At the DFT (r2SCAN) level, IrSbSe (space group P2$_1$/c) shows a b-axis electron effective mass of 0.42 m₀, an effective mass of electrons normal to the (100) plane of 0.57 m₀ and a m$_e$* along c of 0.95 m₀.

According to DFT (r2SCAN), Ho(SO$_4$)(OH) (space group P2$_1$/c) has an electron effective mass at 3° from the a axis of 1.4 m₀, an electron effective mass at 3° from c* of 1.7 m₀ and a b-axis electron effective mass of 2.5 m₀.

At the DFT (r2SCAN) level, La$_2$MgAu$_3$Zn$_4$ (space group P$\bar{4}$m2) shows an ε$_2$^inter(3 eV) of 8.4 and an ε$_2$^inter(5 eV) of 6.7.

According to DFT (r2SCAN), MoIrP (space group Pnma) has a per-atom electron population of the occupied Mo(4d) states of 5.4, a Mo 4d-band center vs. E$_F$ (occupied states) of -3.09 eV, a per-atom electron population of the occupied Ir(5d) states of 7.8, an Ir 5d-band center vs. E$_F$ (occupied states) of -4.46 eV, a per-atom electron population of the occupied P(3p) states of 3.4 and a P 3p-band center vs. E$_F$ (occupied states) of -6.40 eV.